formula	symmetry	system	theory	remark	mean density of states in a window of roughly ±0.4 eV centred on EF [states/eV per atom]
Mo3S8Sn	Pmm2, no. 25	+1.2% biaxial strain in the (010) plane	DFT (LDA)	doubtful: the average over energy may be far from the value at the Fermi level itself, and can even change the other way	0.226